[r²SCAN with spin–orbit coupling] C10H8N2O4S (P-1): r2SCAN gap with SOC = 2.25 eV
[r2SCAN meta-GGA] Sc6GeAs2Te3 (C2/m): 3d-projected local density of states at the Fermi level per eV per scandium atom = 0.68, 4s-projected local density of states at the Fermi level per eV per germanium atom = 0.003, 4p-projected local density of states at the Fermi level per eV per germanium atom = 0.075, 4s-projected local density of states at the Fermi level per eV per arsenic atom = 0.003, 4p-projected local density of states at the Fermi level per eV per arsenic atom = 0.046, 5s-projected local density of states at the Fermi level per eV per tellurium atom = 0.002
[r2SCAN meta-GGA] Li2CoGeS4 (Pc): electron density-of-states effective mass = 4.4 m_e, effective density of states at the conduction band edge at 300 K = 2.3e+20 cm⁻³, energy separation to the next conduction band of the same spin = 0.00 eV, effective mass (holes) = 7.2 m_e, hole density-of-states effective mass = 4.6 m_e, 300 K effective density of valence-band states NV = 2.5e+20 cm⁻³
[r2SCAN meta-GGA] TiPd4Al5 (P4/mmm): mean Ti Bader volume = 13.3 Å³, mean Pd Bader volume = 21.8 Å³, mean Al Bader volume = 9.1 Å³
[r²SCAN+U] Pb2Cu(AsO4)2 (C2/m): As–O nearest-neighbor distance = 1.68 Å, Cu–O nearest-neighbor distance = 1.93 Å, Pb–O nearest-neighbor distance = 2.40 Å
[r2SCAN meta-GGA] VCrCo2 (P4/mmm): imaginary part of the interband dielectric function at 0.5 eV = 48, imaginary part of the interband dielectric function at 0.75 eV = 38, imaginary part of the interband dielectric function at 1 eV = 26, imaginary part of the interband dielectric function at 1.25 eV = 22, imaginary part of the interband dielectric function at 1.5 eV = 25, imaginary part of the interband dielectric function at 2 eV = 31
[r2SCAN meta-GGA] Zr2Cu5Zn5 (Pmmm): width of the hyperbolic frequency range = 0.00 eV, average interband contribution to Im(ε) in the 800–2500 nm range = 43
[r²SCAN+U] NaNpGeO5 (C2/c): computed minimum direct band gap = 1.90 eV, computed electronic band gap Eg with SOC included = 1.47 eV
[r²SCAN+rVV10] Cs4Au2HBr (P2/m): electron effective mass m* along a direction tilted 4° from the reciprocal axis a* = 0.54 m_e, effective mass of electrons along the crystallographic b axis = 0.56 m_e, me* at 4° from c = 1.3 m_e
[r2SCAN meta-GGA] Mg4HfZn5 (P4/mmm): mean Bader effective charge QB of Mg = 1.54 e, mean Bader effective charge QB of Hf = 1.00 e, mean Bader effective charge QB of Zn = -1.44 e
[r2SCAN meta-GGA] Sr2Ag3Ge (Pmm2): mean Sr Bader volume = 20.0 Å³, mean Ag Bader volume = 28.8 Å³, mean Ge Bader volume = 29.1 Å³
[r²SCAN+U] FeGa2SnO6 (P1): Ga–O nearest-neighbor distance = 1.91 Å, Fe–O nearest-neighbor distance = 2.02 Å, Sn–O nearest-neighbor distance = 2.03 Å
[GW (G₀W₀@r²SCAN)] SrBiO3 (C2/m): computed energy gap = 1.3 eV
[r2SCAN meta-GGA] Sc3RhAl3Ge2 (P-62m): Rh–Al nearest-neighbor distance = 2.57 Å, Al–Ge nearest-neighbor distance = 2.60 Å, Sc–Rh nearest-neighbor distance = 2.76 Å
[r2SCAN meta-GGA] Be2Ge2AsP3 (C2): ∂Eg/∂p = -20.1 meV/GPa, computed derivative of the band gap with respect to ln V = 1.75 eV, computed slope of the minimum direct gap vs. ln(V/V0) = 2.20 eV, inverse volume compressibility = 87.2 GPa
[r²SCAN+rVV10] K2Pb2Te2S (C2/m): formation energy from the elements = -0.8 eV atom⁻¹
[r2SCAN meta-GGA] Y5Si2As2 (Cmce): shear modulus μ = 42.2 GPa, Young's modulus (Y) = 107 GPa, Poisson's ratio σ = 0.27, ρ_calc = 5.09 g/cm3, inverse volume compressibility = 77.2 GPa, universal elastic anisotropy (AU) = 1.0
[r2SCAN meta-GGA] SrZn2GaAl (Imm2): cell volume per atom = 20 Å^3/atom
[r2SCAN meta-GGA] Li2CeSc2Se6 (C2/m): cell volume per atom = 24 Å^3/atom
[r2SCAN meta-GGA] Fe2Ni5Rh (Pbam): Fe 3d electron count per atom (filled states) = 6.5, band center ε_3d − EF of occupied Fe states = -3.73 eV, Ni 3d electron count per atom (filled states) = 8.8, band center ε_3d − EF of occupied Ni states = -2.39 eV, Rh 4d electron count per atom (filled states) = 8.5, band center ε_4d − EF of occupied Rh states = -3.09 eV
[r²SCAN+rVV10] Cs4OBrF (P21/m): Cs–F nearest-neighbor distance = 2.69 Å, Cs–O nearest-neighbor distance = 2.71 Å, Cs–Br nearest-neighbor distance = 3.62 Å
[r2SCAN meta-GGA] K5U2O4F9 (C2/c): Vzz(U) = 95.2 ×10²¹ V/m², asymmetry parameter η of the U EFG tensor = 0.30
[r2SCAN meta-GGA] Fe2CoPdN (P4/mmm): DOS at the Fermi level = 0.53 per eV per atom
[r2SCAN meta-GGA] HfTi2Nb (P4/mmm): computed energy gap = 0.0 eV